* PtS2 [P-3m1], +2% biaxial strain in the (0001) plane, other dimensions held: r²SCAN+rVV10 (remark: doubtful: it relaxed to a cell whose proportions differ from the given one's by over 8%) calculated smallest direct gap 0.995 eV
* BaLi9Co2 [P6/mmm]: LAK N(E) within ~0.4 eV of E_F 0.385 states/eV per atom, spin polarisation of the electronic states near the Fermi level -39.85 %, largest single-site spin moment (m_max) 1.995 μB
* SnSi2O6 [C2]: PBE volume per atom 15 Å^3/atom
* GaNiTb [Pnma]: PBE a-axis lattice constant 6.873 angstrom, cell parameter along the b axis 4.295 angstrom, c 7.353 angstrom
* TaMo7N8 [P3m1]: WC (remark: doubtful: it includes the strain energy of another functional's geometry) E_form -0.7 eV/atom
* HfO₆SiZn₂ [R3]: PBEsol directionally averaged hole effective mass (harmonic mean) 1.248 m_e
* MnNbP₂ [P3̄m1]: MACE-MPA-0 (machine-learned potential) volume per atom 14 Å^3/atom
* MgTe [F-43m]: LDA G_H 12.22 GPa, Hill-averaged Young's modulus 33.16 GPa, elastic constant C11 48.39 GPa, elastic constant C12 33.91 GPa, elastic constant C44 17.34 GPa
* Ge₃Si₇ [Cm], +2% equibiaxial strain in (100), other strain components zero: PBE m_e* 0.26 m_e
* In5Bi3 [I4/mcm], at 2 GPa: r2SCAN N(E) within ~0.4 eV of E_F 0.446 states/eV per atom
* F₁₂HfWZr₂ [R3̄m], +0.75% uniaxial deformation along [11̄00]: LDA c 23.84 angstrom, D_calc 4.886 g/cm³, nearest-neighbor distance averaged over all atoms 2.016 angstrom, shortest bond length from W to its first coordination sphere 2.017 angstrom, distance from W to its farthest first-shell neighbor 2.021 angstrom, mean lateral strain ε_lat -0.406 %
* rock-salt scandium nitride: PBE polycrystalline longitudinal elastic wave velocity v_l 9.772 km s⁻¹, isotropic aggregate V_S 6.042 km s⁻¹, Θ_D (elastic) 878.2 K [experimental value: Debye temperature 721 K]
* HfO₄Sn [Pmma], -1.5% (100) biaxial strain: PBEsol0 calculated smallest direct gap 5.649 eV
* Al₅As₂PSb₂ [Cm], +1.2% uniaxial deformation along [001]: PBE strain energy per atom 1.243 meV/atom, uniaxial normal stress (compression negative) 1.313 GPa
* TaMoCo4 [P-6m2]: MACE-MPA-0 (machine-learned potential) softest optical mode frequency at q = 0 (negative if unstable) 73.94 1/cm
* Pb₂SeTe₃Zn₂ [Pmmm]: PBEsol N(E) within ~0.2 eV of E_F 0.296 states/eV per atom
* rhombohedral barium titanate [R3m]: PBE softest optical mode frequency at q = 0 (negative if unstable) 157.3 1/cm, orientationally averaged electronic relative permittivity ε_r,∞ 5.513, static refractive index n(0) averaged over directions 2.348, birefringence Δn (n_e − n_o) -0.146 [experimental value: BaTiO3 (P4mm): electronic permittivity 5.4; BaTiO3 (phase not stated): refractive index 2.4 (single crystal, at 589 nm, described as isotropic); BaTiO3 (tetragonal, P4mm): size of the birefringence 0.055 (single crystal, at 589 nm, 298 K)]
* Br₂InP₂V [P6̄m2], +0.5% (0001) biaxial strain: PBE+D3(BJ) strain along the (0001) plane normal -0.120 %
* NbSiC2 [P63mc]: SevenNet-0 (machine-learned potential) (remark: doubtful: it relaxed to a cell whose proportions differ from the given one's by over 8%) softest optical mode frequency at q = 0 (negative if unstable) 85.87 1/cm
* Al₂As₅In₃ [R3m], -1% (0001) biaxial strain: r2SCAN strain along the (0001) plane normal 0.557 %
* CuGaAsCl [Cc], -0.75% uniaxial strain along [010]: MACE-MPA-0 (machine-learned potential) volume per atom 24 Å^3/atom
* GeS₄Sn [P3m1]: GW (G0W0@PBE) calculated smallest direct gap 1.744 eV
* O₆Pb₂SnTi [I4mm]: PBE volume per atom 15 Å^3/atom
* Al₂In [P3̄m1]: PBE D_calc 4.578 g/cm³, nearest-neighbor distance averaged over all atoms 2.929 angstrom, a-axis lattice constant 3.055 angstrom, c 7.573 angstrom, average distance from the In site to its 12 nearest neighbors 3.122 angstrom